{"formula": "surface reaction CH3CH2CH2CH2_ads → CH3CH2CHCH2_ads + H_ads on single-crystal Rh(211)", "xc": "optB88-vdW//rev-vdW-DF2", "remark": "not checked against measurements", "ΔE_rxn (species adsorbed separately) [eV]": -0.43}
{"formula": "CH2CCHCC* dissociation into CHCCHCC* + H* on ScSi(010) (Sc/Si termination, c < a < b setting)", "xc": "rev-vdW-DF2", "remark": "not checked against measurements", "ΔE_rxn (species adsorbed separately) [eV]": 0.14}